DFT results

When trigonal RaMg2As2 (radium magnesium arsenide) (space group P-3m1, No. 164) is calculated with r²SCAN+rVV10, the me* (DOS) is 1.2 m₀, the Nc at 300 K is 3.2e+19 cm^-3, the E_CB2 − E_CB1 is 1.72 eV, the mh is 0.67 m₀, the density of states effective mass of holes is 1.5 m₀ and the Nv at 300 K is 4.8e+19 cm^-3.